DFT results

Compound, Case, Functional, Remark, Result
amorphous InGaZnO4 of low density (5.24 g/cm³), "Zn atom (bonded to 4 O; 3.26 Å from the defect) at interstitial H (charge -1; as H on metal; nearest metals In at 1.7 Å, Ga at 2.7 Å, Zn at 3.0 Å, Zn at 3.3 Å and Ga at 3.5 Å)", LAK on r2SCAN geometries, such values missed their lab check; a learned potential made the glass; usually not the lowest form at this charge, ⁶⁷Zn NMR quadrupolar coupling parameter C_Q 20.8 MHz
4H-SiC (P63mc) with B on 6.25% of the C sites (3.0×10²¹ cm⁻³), "periodic array of neutral dopants, site beside 4 Si (quasi-cubic), at the undoped r2SCAN lattice, site symmetry 3m, no spin-orbit coupling", TASK on r2SCAN geometries, "not checked against measurements; another form is close in energy, and other methods may prefer it; its carriers are neither clearly free nor bound; the valence band edge is ill-defined", "calculated mean energy of the in-gap dopant band (minority spin, VBM = 0) 0.35 eV; calculated lower edge of the spin-down (minority) in-gap impurity band relative to EV -0.24 eV; calculated minority-spin in-gap impurity band maximum above the valence band edge 0.97 eV; percentage occupancy of the spin-down (minority) impurity band in the gap 41 %; degree of localisation on B of the minority-spin impurity band in the gap 26 %; weight of the minority-spin in-gap impurity band on the neighbors of B 28 %"